DFT results

DFT-PBEsol run on Zn₄Pb₄Se₂Te₃S₃ in Pm, No. 6, fixed Pb₄Sn₄Se₂Te₃S₃ cell (remark: doubtful: the result may have an error that comes from the set-up or the analysis) finished: mean distance from the Zn site to its first shell of neighbours = 2.883 Å